Computed values

With HSE06, we obtain for ordered Hf0.25Ti0.75O2 (P2/m) a theoretical width of the largest electronic gap close to E_F of 3.489 eV and a theoretical HOMO-LUMO gap of 3.489 eV. With PBE+D3(BJ), we obtain for iodine incorporated on the selenium sublattice (next to 3 Bi) in MnBi2Se2Te2 (P1) (1 in 8) a theoretical width of the largest electronic gap close to E_F of 0.685 eV and a theoretical HOMO-LUMO gap of 0.000 eV.